Computed values

S3Sn2Te [R-3m]
functional: MACE-MPA-0+D3(BJ) (machine-learned potential)
elastic stiffness coefficient c44: 21.47 GPa
Poisson's ratio (Hill): 0.283
longitudinal sound velocity vl (polycrystalline): 3.713 km/s
aggregate shear-wave velocity VS: 2.041 km/s
Debye temperature from elastic wave velocities: 231.8 K

(100) CdO3Si surface [C2/m], 20.2 Å film
functional: LDA
IP: 7.4 eV